hydroxylated monoclinic HfO₂(001) with 7.6×10¹⁴ cm⁻² bridging OH groups, reaction O-H* + MoO2Cl2 → O-MoO2Cl* + HCl (first ligand exchange), periodic surface cell, 1.06 nm² / RPBE//r2SCAN+rVV10 (remark: not checked against measurements) / adsorption energy before reaction (negative if bound) -0.22 eV / reaction energy with both reactants and products at infinite separation 0.00 eV / product-complex energy relative to the separated reactants (products adsorbed, not yet desorbed) -0.05 eV / desorption energy of the gaseous product 0.05 eV